Computed values

## CsCaNpCl6 (P-31c)
r²SCAN+U results
Cs 5p electron count per atom (filled states): 6.0
VBM-referenced center of mass of the occupied Cs 5p partial DOS: -7.75 eV
Np 6d electron count per atom (filled states): 1.6
Np 5f electron count per atom (filled states): 4.2
VBM-referenced center of mass of the occupied Np 5f partial DOS: -0.22 eV
Cl 3p electron count per atom (filled states): 5.6

## Nb2PdCu (P4/mmm)
r²SCAN results
Nb 4d electron count per atom (filled states): 4.3
normalized first moment of the occupied Nb 4d projected density of states about EF: -2.27 eV
Pd 4d electron count per atom (filled states): 9.2
normalized first moment of the occupied Pd 4d projected density of states about EF: -3.93 eV
Cu 3d electron count per atom (filled states): 9.6
normalized first moment of the occupied Cu 3d projected density of states about EF: -3.32 eV

## Sc3AgGa (Cmcm)
r²SCAN results
Sc 3d electron count per atom (filled states): 1.8
normalized first moment of the occupied Sc 3d projected density of states about EF: -1.40 eV
Ag 4d electron count per atom (filled states): 9.7
normalized first moment of the occupied Ag 4d projected density of states about EF: -5.33 eV
Ga 4s electron count per atom (filled states): 1.3
normalized first moment of the occupied Ga 4s projected density of states about EF: -6.39 eV

## LaGaAl (C2/m)
r²SCAN results
La 5d electron count per atom (filled states): 2.2
normalized first moment of the occupied La 5d projected density of states about EF: -2.01 eV
La 4f electron count per atom (filled states): 0.1
normalized first moment of the occupied La 4f projected density of states about EF: -1.44 eV
Ga 4s electron count per atom (filled states): 1.1
normalized first moment of the occupied Ga 4s projected density of states about EF: -6.43 eV

## Sc3Ni4Ga2 (C2/m)
r²SCAN results
Ga 4p electron count per atom (filled states): 2.8
normalized first moment of the occupied Ga 4p projected density of states about EF: -3.11 eV

## LaSc(AsO4)2 (P-3m1)
r²SCAN results
La 5d electron count per atom (filled states): 1.0
VBM-referenced center of mass of the occupied La 5d partial DOS: -2.41 eV
La 4f electron count per atom (filled states): 0.2
VBM-referenced center of mass of the occupied La 4f partial DOS: -1.48 eV
Sc 3d electron count per atom (filled states): 1.1
VBM-referenced center of mass of the occupied Sc 3d partial DOS: -3.17 eV

## Sc6AsP2Se3 (C2/m)
r²SCAN results
Sc 3d electron count per atom (filled states): 1.9
normalized first moment of the occupied Sc 3d projected density of states about EF: -3.29 eV
As 4s electron count per atom (filled states): 1.6
normalized first moment of the occupied As 4s projected density of states about EF: -11.64 eV
As 4p electron count per atom (filled states): 4.1
normalized first moment of the occupied As 4p projected density of states about EF: -3.43 eV

## Sr2Ir4AlGe3 (P-4m2)
r²SCAN results
Ir 5d electron count per atom (filled states): 8.3
normalized first moment of the occupied Ir 5d projected density of states about EF: -2.90 eV
Al 3p electron count per atom (filled states): 2.0
normalized first moment of the occupied Al 3p projected density of states about EF: -3.89 eV
Ge 4s electron count per atom (filled states): 1.5
normalized first moment of the occupied Ge 4s projected density of states about EF: -9.47 eV

## C22H16N2O12 (P-1)
r²SCAN+rVV10 results
N 2p electron count per atom (filled states): 3.5
VBM-referenced center of mass of the occupied N 2p partial DOS: -6.78 eV

## Zr2Ru5SnSi2 (P4/mbm)
r²SCAN results
Sn 5p electron count per atom (filled states): 2.6
normalized first moment of the occupied Sn 5p projected density of states about EF: -3.90 eV
Si 3p electron count per atom (filled states): 2.6
normalized first moment of the occupied Si 3p projected density of states about EF: -4.64 eV

## Cs2Cu2HfSe4 (C222)
r²SCAN+rVV10 results
Cs 5p electron count per atom (filled states): 6.0
VBM-referenced center of mass of the occupied Cs 5p partial DOS: -8.60 eV
Cu 3d electron count per atom (filled states): 9.8
VBM-referenced center of mass of the occupied Cu 3d partial DOS: -1.54 eV
Hf 5d electron count per atom (filled states): 3.0
Se 4p electron count per atom (filled states): 4.8

## HfPdZnAl (F-43m)
r²SCAN results
Al 3p electron count per atom (filled states): 2.7
normalized first moment of the occupied Al 3p projected density of states about EF: -3.80 eV